First-principles data

We ran transition-state theory on RPBE//r2SCAN+rVV10 on the etch step (*Si)GeI3 + HF(g) → *SiH + GeI3F(g) (HF breaking the last Ge-Si back bond) on Si(111) with one H bonded to every outermost Si atom (surface unit cell of 1.15 nm²) (remark: r2SCAN+rVV10 missed its lab check on barriers) and found that its log10 of the rate of crossing the barrier in s⁻¹ (from the gas at 1 Torr, per free site, 25 °C) is -31.4, its log10 of the rate of crossing the barrier in s⁻¹ (from the gas at 1 Torr, per free site, 250 °C) is -16.7 and its log10 of the rate of crossing the barrier in s⁻¹ (from the gas at 1 Torr, per free site, 600 °C) is -8.7.
We ran transition-state theory on rev-vdW-DF2//r2SCAN+rVV10 on the reaction O-BCl2* + NH3 → O-BCl(NH2)* + HCl (co-reactant's ligand exchange; following O-H* + BCl3 → O-BCl2* + HCl; the grafted B is bonded to one O of the surface) on α-cristobalite SiO2(101) with 4.9 single silanols per nm² (1.63 nm² cell) (remark: r2SCAN+rVV10 missed its lab check on barriers; the products lie above the transition state) and found that its log10 of the rate of crossing the barrier in s⁻¹ (from the gas at 1 Torr, per free site, 400 °C) is 4.8, its log10 of the rate constant of crossing the barrier in s⁻¹ (from the adsorbed state, 100 °C) is 1.2, its log10 of the rate constant of crossing the barrier in s⁻¹ (from the adsorbed state, 200 °C) is 3.8, its log10 of the rate constant of crossing the barrier in s⁻¹ (from the adsorbed state, 300 °C) is 5.5 and its log10 of the rate constant of crossing the barrier in s⁻¹ (from the adsorbed state, 400 °C) is 6.7.